Simulation summary

Crystal & System & Functional & Remark & Result \\
\hline
amorphous Ta2O5 with 4.7 OH per nm² & H2 adsorbed on a full inhibitor layer of (dimethylamino)trimethylsilane (bound by SiMe3(NMe2) + H* → SiC3H9* + C2H7N; 3.9 per nm²), 1.27 nm² cell & r²SCAN+rVV10 & one patch of a glass that a learned potential made; the slab has a lower form & shortest H–H distance between the molecule and the surface 2.67 Å; net molecular charge in the adsorbed state (Bader partitioning) 0.00 e \\
AlN(0001), with NH2 on three in four of the top Al atoms and NH3 on the rest & (1,3-cyclohexadiene)(p-cymene)ruthenium adsorbed, 1.00 nm² cell & r²SCAN+rVV10 & crowded by its periodic images; the polar slab has an unscreened field & shortest H–H distance between the molecule and the surface 2.10 Å; net molecular charge in the adsorbed state (Bader partitioning) -0.02 e \\
amorphous MoO3 slab with a surface OH density of 4.1 per nm², modeling the native oxide on molybdenum & H2 adsorbed, lateral cell area: 1.46 nm² & r²SCAN+rVV10 & one patch of a glass that a learned potential made & shortest H–H distance between the molecule and the surface 2.06 Å; net molecular charge in the adsorbed state (Bader partitioning) 0.01 e \\
pristine Cu(111) & H2 adsorbed on a full inhibitor layer of iodoethane (bound by EtI → C2H5* + I*; 2.7 per nm²), lateral cell area: 1.48 nm² & r²SCAN+rVV10 & - & shortest H–H distance between the molecule and the surface 2.66 Å; net molecular charge in the adsorbed state (Bader partitioning) 0.00 e \\
Si(100)-(2×1) with H-Si-Si-H surface dimers (one H per dimer atom) & (benzene)(1,3-cyclohexadiene)ruthenium adsorbed, lateral cell area: 1.18 nm² & r²SCAN+rVV10 & - & shortest H–H distance between the molecule and the surface 2.21 Å \\
a-HfO2 (6.7 OH/nm²) & (cyclopentadienyl)trimethoxohafnium adsorbed on a full inhibitor layer of bis(dimethylamino)dimethylsilane (bound by SiMe2(NMe2)2 + H* → SiC4H12N* + C2H7N; 1.7 per nm²), lateral cell area: 1.19 nm² & r²SCAN+rVV10 & one patch of a glass that a learned potential made & shortest H–H distance between the molecule and the surface 2.08 Å; precursor Hf height above the top non-hydrogen atom of the undisturbed layer 0.6 Å; net molecular charge in the adsorbed state (Bader partitioning) -0.01 e \\
SiO2(101) (α-cristobalite, 4.9 Si-H/nm²) & tricarbonyl(trimethylenemethane)ruthenium adsorbed, lateral cell area: 1.63 nm² & r²SCAN+rVV10 & - & shortest H–H distance between the molecule and the surface 2.33 Å; net molecular charge in the adsorbed state (Bader partitioning) -0.01 e \\
amorphous Al2O3 with 7.2 OH per nm² & bis(tert-butylimido)bis(dimethylamido)molybdenum adsorbed on a full inhibitor layer of (dimethylamino)trimethylsilane (bound by SiMe3(NMe2) + H* → SiC3H9* + C2H7N; 2.7 per nm²), 1.11 nm² cell & r²SCAN+rVV10 & crowded by its periodic images; one patch of a glass that a learned potential made; the slab has a lower form & shortest H–H distance between the molecule and the surface 1.92 Å; precursor Mo height above the top non-hydrogen atom of the undisturbed layer 1.9 Å; net molecular charge in the adsorbed state (Bader partitioning) 0.00 e \\